The initial uptake of tricarbonyl(1,3-cyclohexadiene)ruthenium with no inhibitor on native tungsten oxide, modeled as amorphous WO3 with 4.1 OH groups per nm², relative to amorphous SiO2 with 4.1 OH groups per nm² (precursor at 10 Pa) was studied in transition-state theory on optB88-vdW//r2SCAN+rVV10 (no better than guessing on published processes) (remark: r2SCAN+rVV10 missed its lab check on sticking probabilities; first steps on ideal surfaces, not a film's selectivity; one patch of a glass that a learned potential made; the limits are for a further step that takes 1 s or no time; the slab has a lower form; this approach missed its lab check on selectivity; uptake on SiO2 may be too low; uptake on oxidised W may be too high), where its lower limit of log10 of the uptake rate on oxidised W over that on SiO2 (150 °C) equals -7.3, its lower limit of log10 of the uptake rate on oxidised W over that on SiO2 (250 °C) equals -8.4, its lower limit of log10 of the uptake rate on oxidised W over that on SiO2 (350 °C) equals -7.3, its upper limit of log10 of the uptake rate on oxidised W over that on SiO2 (150 °C) equals 4.6, its upper limit of log10 of the uptake rate on oxidised W over that on SiO2 (250 °C) equals 5.2 and its upper limit of log10 of the uptake rate on oxidised W over that on SiO2 (350 °C) equals 4.1.